## m-zirconia, (Si(Zr) + Sr(Zr)) complex, charge -1, spin 1/2, about C1 symmetry, nucleus: Zr with 7 O at 2.07 to 2.28 Å, 2.17 Å from the atom with the most spin
HSE06 hybrid DFT results
remark: this charge is never the stable one; the sign means little, as η is near 1
quadrupole coupling eQVzz/h of ⁹¹Zr: 12.1 MHz
field-gradient asymmetry η: 0.92